crystal	symmetry	functional	result
Ce₂Hf₃N₆Pu	C2/m	r2SCAN	number of 5d electrons per cerium atom in filled states 1.9; DOS-weighted average of E − E_F over occupied Ce 5d states -3.15 eV; number of 4f electrons per cerium atom in filled states 1.1; DOS-weighted average of E − E_F over occupied Ce 4f states -1.10 eV; number of 6d electrons per plutonium atom in filled states 1.7; DOS-weighted average of E − E_F over occupied Pu 6d states -3.34 eV
Ge₂In₃La₃Pt	P6̄2m	r2SCAN	number of 4p electrons per germanium atom in filled states 2.8; DOS-weighted average of E − E_F over occupied Ge 4p states -2.42 eV
InNbRh	P6₃/mmc	r2SCAN	number of 4d electrons per niobium atom in filled states 4.2; DOS-weighted average of E − E_F over occupied Nb 4d states -2.45 eV; number of 4d electrons per rhodium atom in filled states 8.4; DOS-weighted average of E − E_F over occupied Rh 4d states -2.77 eV; number of 5s electrons per indium atom in filled states 1.0; DOS-weighted average of E − E_F over occupied In 5s states -6.97 eV
C₂₈H₁₆Cu₂F₈N₂O₁₀	P1̄	r2SCAN+rVV10	number of 2p electrons per nitrogen atom in filled states 3.6; band center ε_2p − E_VBM of occupied N states -5.03 eV; number of 1s electrons per hydrogen atom in filled states 0.6; band center ε_1s − E_VBM of occupied H states -6.06 eV; number of 3d electrons per copper atom in filled states 9.3; band center ε_3d − E_VBM of occupied Cu states -1.94 eV
Ag₂FeKO₈V₂	P3̄	r2SCAN+U	number of 3p electrons per potassium atom in filled states 6.0; band center ε_3p − E_VBM of occupied K states -11.91 eV; number of 4d electrons per silver atom in filled states 9.8; band center ε_4d − E_VBM of occupied Ag states -1.43 eV; number of 3d electrons per iron atom in filled states 5.6; band center ε_3d − E_VBM of occupied Fe states -6.18 eV
Ta2TeO8	C2/m	r2SCAN	number of 5d electrons per tantalum atom in filled states 2.4; band center ε_5d − E_VBM of occupied Ta states -3.32 eV; number of 5s electrons per tellurium atom in filled states 0.6; band center ε_5s − E_VBM of occupied Te states -9.60 eV; number of 5p electrons per tellurium atom in filled states 1.1; band center ε_5p − E_VBM of occupied Te states -5.88 eV
La2YSb3	P-3m1	r2SCAN+rVV10	number of 5d electrons per lanthanum atom in filled states 2.0; number of 4f electrons per lanthanum atom in filled states 0.2; DOS-weighted average of E − E_F over occupied La 4f states -1.26 eV; number of 4d electrons per yttrium atom in filled states 1.9; number of 5s electrons per antimony atom in filled states 1.5; DOS-weighted average of E − E_F over occupied Sb 5s states -8.65 eV
MgO₁₀Si₄Sn	P4/ncc	r2SCAN	number of 2p electrons per oxygen atom in filled states 5.2; band center ε_2p − E_VBM of occupied O states -3.94 eV
Ti2PdSn	I4/mmm	r2SCAN	number of 3d electrons per titanium atom in filled states 2.9; DOS-weighted average of E − E_F over occupied Ti 3d states -1.59 eV; number of 4d electrons per palladium atom in filled states 9.2; DOS-weighted average of E − E_F over occupied Pd 4d states -3.48 eV; number of 5s electrons per tin atom in filled states 1.4; DOS-weighted average of E − E_F over occupied Sn 5s states -8.17 eV
BDyNi₄	P6/mmm	r2SCAN	number of 5d electrons per dysprosium atom in filled states 2.3; DOS-weighted average of E − E_F over occupied Dy 5d states -3.05 eV; number of 3d electrons per nickel atom in filled states 8.8; DOS-weighted average of E − E_F over occupied Ni 3d states -2.17 eV; number of 2p electrons per boron atom in filled states 2.7; DOS-weighted average of E − E_F over occupied B 2p states -4.55 eV
FeGeSc	P4/nmm	r2SCAN	number of 4p electrons per germanium atom in filled states 3.5; DOS-weighted average of E − E_F over occupied Ge 4p states -2.93 eV
Cu₄Ge₄Tm₃	Immm	r2SCAN	number of 5d electrons per thulium atom in filled states 2.3; DOS-weighted average of E − E_F over occupied Tm 5d states -2.95 eV; number of 3d electrons per copper atom in filled states 9.7; DOS-weighted average of E − E_F over occupied Cu 3d states -3.44 eV; number of 4s electrons per germanium atom in filled states 1.4; DOS-weighted average of E − E_F over occupied Ge 4s states -9.15 eV
Ba₂Nb₅O₉	P4/mmm	r2SCAN	number of 5p electrons per barium atom in filled states 5.9; DOS-weighted average of E − E_F over occupied Ba 5p states -13.82 eV; number of 4d electrons per niobium atom in filled states 3.3; DOS-weighted average of E − E_F over occupied Nb 4d states -3.98 eV; number of 2p electrons per oxygen atom in filled states 4.9; DOS-weighted average of E − E_F over occupied O 2p states -5.82 eV
RbAgPuSeS2	P21/m	r2SCAN+rVV10	number of 4p electrons per rubidium atom in filled states 6.0; DOS-weighted average of E − E_F over occupied Rb 4p states -10.87 eV; number of 4d electrons per silver atom in filled states 9.8; DOS-weighted average of E − E_F over occupied Ag 4d states -3.99 eV; number of 6d electrons per plutonium atom in filled states 2.4; number of 5f electrons per plutonium atom in filled states 5.0
Yb2FeSbO7	Imma	r2SCAN+U	number of 5d electrons per ytterbium atom in filled states 1.1; band center ε_5d − E_VBM of occupied Yb states -3.70 eV; number of 4f electrons per ytterbium atom in filled states 13.1; band center ε_4f − E_VBM of occupied Yb states -1.87 eV; number of 3d electrons per iron atom in filled states 5.6; band center ε_3d − E_VBM of occupied Fe states -5.81 eV
C2H9N2O5PTi	P21/c	r2SCAN+U+rVV10	number of 2p electrons per carbon atom in filled states 2.9; band center ε_2p − E_VBM of occupied C states -4.94 eV; number of 3p electrons per phosphorus atom in filled states 1.0; band center ε_3p − E_VBM of occupied P states -4.95 eV; number of 2p electrons per oxygen atom in filled states 5.0; band center ε_2p − E_VBM of occupied O states -2.36 eV